triclinic Si$_{2}$As$_{3}$PO$_{14}$ (#1)
functional: r²SCAN
remark: doubtful: it includes the strain energy of another functional's geometry
formation energy referenced to the P21/c phases of SiP$_{2}$O$_{7}$ and SiAs$_{2}$O$_{7}$: 7.126 meV atom⁻¹